Simulation summary

crystal; symmetry; method; remark; energy of mixing from Ru2NiAl2 and Ru2PdAl2 in the I4mm structure [meV/atom]
Ru₄NiPdAl₄; Amm2; BEEF-vdW; doubtful: the cell and its end members may not have kept one structure; 18.60